First-principles data

Bi₂AsS [R-3m, no. 166], (11-20)-oriented surface, d_slab = 4.0 Å
functional: hybrid DFT (HSE06)
remark: doubtful: it includes the strain energy of another functional's geometry
surface energy: 0.17 J m-2

Ca4Mg [I4/m], (110) surface, 13.6 Å film
functional: PET-OMat-S (machine-learned potential)
surface energy: 0.37 J m-2

Ti₂IrSi₂ [C2/m, no. 12], (010)-oriented surface, d_slab = 7.7 Å
functional: DFT-PBEsol
surface energy: 2.50 J m-2

zircon-type dysprosium vanadate, (110)-oriented surface, d_slab = 7.6 Å
functional: DFT-PBEsol
remark: doubtful: the run may have ended in a false, metastable or unconverged electronic or spin state
surface energy: 0.72 J m-2